zircon-type ScVO4
functional: r2SCAN+rVV10
modulus of elasticity in shear: 50 GPa
E-modulus: 138 GPa

AlAsO3 (space group Pnma)
functional: DFT-r2SCAN
enthalpy of formation: -2.05 eV/atom

DyPd7Au4 (space group P-1)
functional: DFT-r2SCAN
remark: 4f moments left out
magnetic moment: 0.00 μ_B/atom

L12 MnNi3, S at an interstitial site
functional: DFT-r2SCAN
binding energy of a single interstitial S atom: -0.96 eV
effective volume of one added sulfur atom: 17.7 Å^3
change in total magnetic moment of the cell on adding one S atom: 0.38 μB